DFT results

We ran PBE+D3(BJ) on ReMoS2Te2 (P3m1) (under biaxial strain of -1% in the (0001) plane) and found that its strain perpendicular to the (0001) plane is 0.618 %.